Simulation summary

formula; space group; theory; remark; energy of mixing from BaScCuTe3 and BaScCuSe3 in the Cmcm structure [meV/atom]
Cu2Sc2Ba2Te3Se3; No. 8; HSE06; doubtful: it includes the strain energy of another functional's geometry; 25.25